DFT results

HSE06 gives Cu3TaTe2Se2 (Cmm2) a calculated least direct gap of 2.38 eV. r2SCAN predicts that ZrNiP2 (P4/nmm) has a shear modulus of 82 GPa and a Young's modulus of 211 GPa. r2SCAN gives the (310) AgCu3V4O12 surface (Im-3, #204) a surface energy of 0.7 J/m2. PBEsol gives Nb2Cr2C3 (P4/mmm) a volume of 11 Å³/atom.